Simulation summary

Crystal & Space group & Method & Result \\
\hline
VMoP$_2$ (vanadium molybdenum phosphide) & P-6m2, #187 & DFT (r2SCAN) & volumetric mass density 6.26 g/cm^3; E$_{hull}$ (compound itself excluded from the hull) 24 meV atom⁻¹; energy of cohesion 5.06 eV per atom; density of states at the Fermi energy 0.60 per eV per atom \\
CaMgTi2O6 & P42/nmc & DFT (r2SCAN) & volumetric mass density 4.05 g/cm^3; energy of cohesion 6.33 eV per atom \\